Simulation summary

| Compound | Space group | Method | Result |
|---|---|---|---|
| CaFe2O4-type BaHo2O4 | - | r2SCAN meta-GGA | rms displacement along one axis at 0 K (Ba) 0.035 Å; rms displacement along one axis at 0 K (Ho) 0.030 Å; rms displacement along one axis at 0 K (O) 0.057 Å |
| hexagonal CaZnOSe | #186 | r2SCAN meta-GGA | rms displacement along one axis at 0 K (Ca) 0.052 Å; rms displacement along one axis at 0 K (Zn) 0.047 Å; rms displacement along one axis at 0 K (O) 0.059 Å; rms displacement along one axis at 0 K (Se) 0.042 Å |
| hexagonal CaAs2O6 | #193 | r2SCAN meta-GGA | rms displacement along one axis at 0 K (Ca) 0.047 Å; rms displacement along one axis at 0 K (As) 0.032 Å; rms displacement along one axis at 0 K (O) 0.052 Å |
| Y5Co2O12 | P1 | r²SCAN+U | rms displacement along one axis at 0 K (Y) 0.034 Å; rms displacement along one axis at 0 K (Co) 0.033 Å; rms displacement along one axis at 0 K (O) 0.053 Å |
| monoclinic KInP2O7 (potassium indium diphosphate) | #14 | r2SCAN meta-GGA | rms displacement along one axis at 0 K (K) 0.067 Å; rms displacement along one axis at 0 K (In) 0.034 Å; rms displacement along one axis at 0 K (P) 0.042 Å; rms displacement along one axis at 0 K (O) 0.063 Å |
| orthorhombic CsCdAuS2 | #67 | r²SCAN+rVV10 | rms displacement along one axis at 0 K (Cs) 0.052 Å; rms displacement along one axis at 0 K (Cd) 0.049 Å; rms displacement along one axis at 0 K (Au) 0.042 Å; rms displacement along one axis at 0 K (S) 0.057 Å |
| monoclinic Sr2CaPtO6 | #14 | r2SCAN meta-GGA | rms displacement along one axis at 0 K (Sr) 0.043 Å; rms displacement along one axis at 0 K (Ca) 0.043 Å; rms displacement along one axis at 0 K (Pt) 0.026 Å; rms displacement along one axis at 0 K (O) 0.061 Å |
| orthorhombic CsGdHgSe3 | #63 | r²SCAN+rVV10 | rms displacement along one axis at 0 K (Cs) 0.050 Å; rms displacement along one axis at 0 K (Gd) 0.038 Å; rms displacement along one axis at 0 K (Hg) 0.042 Å; rms displacement along one axis at 0 K (Se) 0.045 Å |
| orthorhombic IrAsS | #29 | r2SCAN meta-GGA | rms displacement along one axis at 0 K (Ir) 0.025 Å; rms displacement along one axis at 0 K (As) 0.032 Å; rms displacement along one axis at 0 K (S) 0.041 Å |
| rock-salt SnAs | Fm-3m | r2SCAN meta-GGA | rms displacement along one axis at 0 K (Sn) 0.041 Å; rms displacement along one axis at 0 K (As) 0.044 Å |
| tetragonal Cd3BeTe4 | #121 | r²SCAN+rVV10 | rms displacement along one axis at 0 K (Cd) 0.047 Å; rms displacement along one axis at 0 K (Be) 0.074 Å; rms displacement along one axis at 0 K (Te) 0.041 Å |
| smithsonite (zinc carbonate) | #167 | r2SCAN meta-GGA | rms displacement along one axis at 0 K (Zn) 0.042 Å; rms displacement along one axis at 0 K (C) 0.049 Å; rms displacement along one axis at 0 K (O) 0.056 Å |
| tetragonal Rb2AgF5 | #123 | r2SCAN meta-GGA | rms displacement along one axis at 0 K (Rb) 0.058 Å; rms displacement along one axis at 0 K (Ag) 0.039 Å; rms displacement along one axis at 0 K (F) 0.077 Å |
| tetragonal Sr2Ca2SbAsO | #107 | r²SCAN+rVV10 | rms displacement along one axis at 0 K (Sr) 0.045 Å; rms displacement along one axis at 0 K (Ca) 0.050 Å; rms displacement along one axis at 0 K (Sb) 0.038 Å; rms displacement along one axis at 0 K (As) 0.044 Å; rms displacement along one axis at 0 K (O) 0.061 Å |
| orthorhombic RhPO4 (rhodium phosphate) | #74 | r2SCAN meta-GGA | rms displacement along one axis at 0 K (Rh) 0.029 Å; rms displacement along one axis at 0 K (P) 0.038 Å; rms displacement along one axis at 0 K (O) 0.053 Å |
| orthorhombic MgTeO4 | #65 | r2SCAN meta-GGA | rms displacement along one axis at 0 K (Mg) 0.049 Å; rms displacement along one axis at 0 K (Te) 0.028 Å; rms displacement along one axis at 0 K (O) 0.053 Å |